First-principles data

| formula | system | method | remark | result |
|---|---|---|---|---|
| a-SiO₂ with 4.1 surface OH sites per nm² | band of the Si-O stretch of OH bonded to Si (mixed with the bend of OH bonded to Si; the highest in wavenumber of 3 such; one mode per cell) at the reacting site after the step O-H* + HfCl4 → O-HfCl3* + HCl, 1.5 nm² supercell | r2SCAN+rVV10 | one small patch, and a learned potential made the glass; the product may have lower forms | mean length of the bonds involved in the stretch 1.591 Å; longitudinal Cartesian force constant between the bonded atoms 32.7 eV/Å²; contribution of the assigned motion to the band 57 % |
| β-Si₃N₄(0001) (NH₂: 6.0 nm⁻², NH: 6.0 nm⁻²) | band of the antisymmetric N-H stretch of hydrogen-bonded NH2 bonded to Ru and Si (one mode per cell) at the reacting site after the step Ru(dmbd)(CO)3 → Ru(dmbd)(CO)2* + CO (dmbd = 2,3-dimethylbutadiene), 1.5 nm² supercell | r2SCAN+rVV10 | the product may have lower forms | mean length of the bonds involved in the stretch 1.019 Å; longitudinal Cartesian force constant between the bonded atoms 39.3 eV/Å² |
| hydrogen-terminated silicon (100)-(2×1) with one hydrogen atom at each end of every dimer | band of the C-O stretch of O bonded to C and Ir (mixed with the antisymmetric deformation of CH3 bonded to C; C-C stretch of CH bonded to two C; the lower in wavenumber of 2 such; one mode per cell) at the reacting site after the step Si-H* + Ir(acac)3 → Si-Ir(acac)2* + Hacac, 1.2 nm² supercell | DFT-PBEsol | the product may have lower forms | mean length of the bonds involved in the stretch 1.287 Å |